Within PBEsol+DMFT, NiGaAs in P4/nmm is found to have a maximum PM-phase persistent d-shell moment of 0.055 Bohr magnetons, a maximum instantaneous local moment of a d shell of 0.963 Bohr magnetons and a quasiparticle mass enhancement of 1.134.
Within EAM (force field), CoPt₅ in P6̄2m (remark: without LO-TO splitting) is found to have a highest phonon wavenumber at q = 0 (without LO–TO splitting) of 190 cm⁻¹.
Ba₂SnF₆ in Immm was studied in optB88-vdW (remark: doubtful: it includes the strain energy of another functional's geometry), where its ΔEf equals -3.55 eV atom⁻¹.
Within MACE-MPA-0 (machine-learned potential), Sn₂Hg₂ZnS₅ in I4̄m2 is found to have a volume of 27.7 Å³/atom.
Within PET-OMat-S (machine-learned potential), half-Heusler ZrCoAs ((001) in-plane biaxial strain of +1.2%) is found to have a volume of 16.8 Å³/atom.
Within optB88-vdW, HgGeSb₂ in R3̄m is found to have a volume of 26.8 Å³/atom.
Within HSE06, SnGeSiO₆ in P312 is found to have a ΔEf of -2.03 eV atom⁻¹.
Within r2SCAN, Mg₃N₂ in R3̄c (P = 16 GPa) is found to have a ΔV/V of -9.951 %.